Computed values

formula  space group  method  remark  result
YAlP2  P3m1  PBE  -  harmonic average of the effective mass of holes over crystal directions 1.309 mₑ; polycrystalline shear modulus in the Voigt-Reuss-Hill approximation 8.19 GPa; Young's modulus (Voigt–Reuss–Hill average) 23.49 GPa; elastic modulus C11 84.43 GPa; elastic modulus C12 40.38 GPa
B₂NP  P6̄m2  GFN1-xTB (tight binding)  doubtful  harmonic average of the effective mass of holes over crystal directions 0.207 mₑ